First-principles data

- hydroxylated monoclinic ZrO2(-111) facet bearing 4.5 bridging OH groups per square nanometer, bis(ethylcyclopentadienyl)ruthenium adsorbed on a full inhibitor layer of butylphosphonic acid (bound by BuPO3H2 + OH* → PC4H10O3* + H2O; 4.5 per nm²), less one molecule per cell,, in-plane cell area 1.33 nm²: transition-state theory on ωB97M-V//r2SCAN+rVV10 (remark: not checked against measurements; the reference layer relaxed to a lower form; with estimated vibrations) Arrhenius activation energy Ea,des for desorption of the intact molecule, T = 250 °C 1.01 eV, 150 °C rate constant for desorption as the intact molecule, as log10(k/s⁻¹) 6.2, 250 °C rate constant for desorption as the intact molecule, as log10(k/s⁻¹) 8.5, 350 °C rate constant for desorption as the intact molecule, as log10(k/s⁻¹) 10.1
- Zn_2 cluster on the clean Ti-terminated TiN(111) surface, lowest total energy among the structures sampled, no cluster-surface reaction: RPBE (remark: the same calculation in r2SCAN+rVV10 missed its lab check; the slab's magnetism may be an artefact) −E_form per atom of the adsorbed cluster, relative to isolated adatoms (positive = stable) 0.04 eV, energy to remove one atom from the cluster as an isolated adatom 0.08 eV, energy per atom relative to the bulk metal -0.51 eV, cohesive energy per atom of the adsorbed cluster, including its bonding to the surface, vs. free atoms (positive = bound) 1.25 eV
- clean Mo(110), tricarbonyl(2,3-dimethylbutadiene)ruthenium adsorbed, in-plane cell area 1.12 nm²: r2SCAN+rVV10 adsorption energy of the intact molecule, negative when bound -5.60 eV
- amorphous Ga-Zn-O with Ga:Zn = 1:1, Ga atom (neighbours O at 1.81, 1.82, 1.85 and 1.91 Å; nearest metal Zn at 2.97 Å; 4.33 Å from the defect) at an O vacancy (charge +1; the missing O was bonded to 3 Ga; nearest metals Ga at 1.6 Å, Ga at 1.9 Å, Ga at 2.7 Å, Zn at 3.2 Å and Zn at 3.2 Å): r²SCAN (remark: a learned potential made the glass; this form is never the stable one in HSE06) integrated s spin density within the atom's PAW sphere 0.001 electrons, p-projected spin density integrated over the atomic PAW sphere 0.002 electrons, net spin of d character in the atom's projector augmented-wave sphere 0.002 electrons
- amorphous Si2N2O with 1.7 NH2, 3.4 OH and 3.4 NH per nm², reaction O-H* + HfCp(NMe2)3 → O-Hf(NMe2)3* + CpH (HfCp(NMe2)3 = (cyclopentadienyl)tris(dimethylamido)hafnium), 1.18 nm² cell: rev-vdW-DF2//r2SCAN+rVV10 (remark: not checked against measurements; its edge-sharing tetrahedra may be unusually reactive; one patch of a glass that a learned potential made; the slab has a lower form) E(separated products) − E(separated reactants) -0.66 eV
- the reaction CO* → C* + O* on Ru(0001) precovered with 11.8 O per nm², 1.02 nm² cell: RPBE//rev-vdW-DF2 transition-state energy relative to the adsorbed reactant 4.27 eV, reverse activation barrier from the separately adsorbed products 1.80 eV, transition-state level on the energy profile, with the gas-phase reactant as zero 3.06 eV, ETS(covered) − ETS(clean), both relative to the gas phase 2.29 eV
- As≡O3 in place of •Si≡O3 near the {0001} 4H-SiC–SiO2 interface, 4.6 Å into the amorphous SiO2 from interface 1, the Si face (0001) of 4H-SiC against SiO2: HSE (remark: one site in one model) total spin magnetisation in charge state -1 1 μ_B, minimum bond length at the As atom (As–O bond), charge state -1 1.768 Å, q_IAO(As), charge state -1 0.86 e, maximum on-site spin moment from Hirshfeld partitioning, on As, charge state -1 0.75 μ_B
- iPr-amd* + H2O* → HiPr-amd* + OH* on the Cu(111) surface, HiPr-amd: N,N'-diisopropylacetamidine, iPr-amd: N,N'-diisopropylacetamidinate: harmonic transition-state theory on r2SCAN+rVV10//rev-vdW-DF2 (remark: the same calculation in rev-vdW-DF2 missed its lab check on barriers) log10 k_fwd (s⁻¹ per site, unit coverages) at 200 °C 10.6, log10 k_fwd (s⁻¹ per site, unit coverages) at 300 °C 10.6, log10 k_fwd (s⁻¹ per site, unit coverages) at 400 °C 10.6, log10 of the reverse rate constant in s⁻¹ at 300 °C, per site at unit coverages 10.0